Computed values

Compound  Symmetry  Case  Theory  Result
Ba2 Bi2 O5  Ima2  biaxial ε<sub>∥</sub> = -4.5%, (001) plane  GGA-PBEsol  calculated smallest direct gap 1.028 eV
Na4CdAs2  R-3m  +1.2% biaxial strain in the (0001) plane  HSE06 hybrid DFT  calculated smallest direct gap 1.208 eV; hole mass (harmonic mean over directions) 0.639 m_e; energy relative to the unstrained cell 1.357 meV/atom; mean in-plane stress, positive in tension 0.598 GPa